DFT results

Task: estimate the r²SCAN+rVV10 result for CeAg₃Br₈ (R-3m).
Answer: plasma frequency 0.86 eV, Fermi-surface rms average of v$_{F}$ 1.05 ×10⁵ m/s, product of resistivity and mean free path 81.3 ×10⁻¹⁶ Ω m², smallest principal plasma frequency 0.75 eV, Drude plasma energy (maximum over directions) 0.91 eV and ρλ product along the best axis 70.1 ×10⁻¹⁶ Ω m²